RPBE on r²SCAN+rVV10 geometries gives the short-circuited TiN(111)/Pca2_1-HfO2(001)/TiN(111) heterostructure with each electrode terminated by its N plane (single-domain slab with 8 cation planes, rock-salt-structured TiN strained to match it, abrupt contacts, P = 0 for cubic fluorite) (remark: the same calculation in HSE06 missed its lab check; an electrode reconstructed) an electron barrier (interface that the polarization points away from) of 2.70 eV, an electron barrier (interface that the polarization points toward) of 4.53 eV, a hole barrier (interface that the polarization points away from) of 1.97 eV and a hole barrier (interface that the polarization points toward) of 0.14 eV.